Computed values

binary-encounter-Bethe (BEB) theory on Hartree-Fock orbitals with an ωB97M-V threshold predicts that gaseous SnMe2Cl2 (name: dichlorodimethyltin) (remark: this method missed its lab check) has a maximum total ionisation cross section by electron impact of 15.4 Å².
binary-encounter-Bethe (BEB) theory on G0W0 levels//ωB97X-D3(BJ) gives gaseous SiMeCl (name: chloro(methyl)silicon) (remark: this method missed its lab check) a maximum total ionisation cross section by electron impact of 10.4 Å².
binary-encounter-Bethe (BEB) theory on G0W0 levels//ωB97X-D3(BJ) gives gaseous YH(NHMe)2 (name: hydridobis(methylamido)yttrium) (remark: not checked against measurements) a maximum total ionisation cross section by electron impact of 17.7 Å² and an electron ionization (EI) cross-section peak energy of 69 eV.
binary-encounter-Bethe (BEB) theory on G0W0 levels//ωB97X-D3(BJ) predicts that gaseous CoMe (name: methylcobalt) (remark: not checked against measurements) has a maximum total ionisation cross section by electron impact of 8.08 Å² and an electron ionization (EI) cross-section peak energy of 86 eV.
binary-encounter-Bethe (BEB) theory on G0W0 levels//ωB97X-D3(BJ) predicts that gaseous GeCl(NMe2)2 (name: chlorobis(dimethylamido)germanium) (remark: this method missed its lab check) has a maximum total ionisation cross section by electron impact of 24.4 Å².
binary-encounter-Bethe (BEB) theory on G0W0 levels//ωB97X-D3(BJ) gives gaseous TaCl5(NHMe2) (name: pentachloro(dimethylamine)tantalum) (remark: not checked against measurements) a maximum total ionisation cross section by electron impact of 30.4 Å² and an electron ionization (EI) cross-section peak energy of 70 eV.
binary-encounter-Bethe (BEB) theory on Hartree-Fock orbitals with an ωB97M-V threshold gives gaseous BiCl (name: bismuth monochloride) (remark: this method missed its lab check) a maximum total ionisation cross section by electron impact of 8.52 Å².
binary-encounter-Bethe (BEB) theory on Hartree-Fock orbitals with an ωB97M-V threshold gives gaseous SnMe3(CF3) (name: trimethyl(trifluoromethyl)tin) (remark: this method missed its lab check) a maximum total ionisation cross section by electron impact of 16.0 Å².
binary-encounter-Bethe (BEB) theory on G0W0 levels//ωB97X-D3(BJ) predicts that gaseous GeCl3 (name: trichlorogermyl radical) (remark: this method missed its lab check) has a maximum total ionisation cross section by electron impact of 13.4 Å².
binary-encounter-Bethe (BEB) theory on G0W0 levels//ωB97X-D3(BJ) predicts that gaseous Ru(O2CH)2 (name: bis(formato)ruthenium) (remark: not checked against measurements) has a maximum total ionisation cross section by electron impact of 16.1 Å² and an electron ionization (EI) cross-section peak energy of 90 eV.
binary-encounter-Bethe (BEB) theory on Hartree-Fock orbitals with an ωB97M-V threshold gives gaseous Te(SiH3) (name: (silyl)tellurium) (remark: this method missed its lab check) a maximum total ionisation cross section by electron impact of 9.86 Å².
binary-encounter-Bethe (BEB) theory on Hartree-Fock orbitals with an ωB97M-V threshold gives gaseous SnF4(NMe3) (name: tetrafluoro(trimethylamine)tin) (remark: this method missed its lab check) a maximum total ionisation cross section by electron impact of 15.4 Å².
binary-encounter-Bethe (BEB) theory on G0W0 levels//ωB97X-D3(BJ) gives gaseous Cu(hfac) (name: (hexafluoroacetylacetonato)copper) (remark: not checked against measurements) a maximum total ionisation cross section by electron impact of 22.0 Å² and an electron ionization (EI) cross-section peak energy of 111 eV.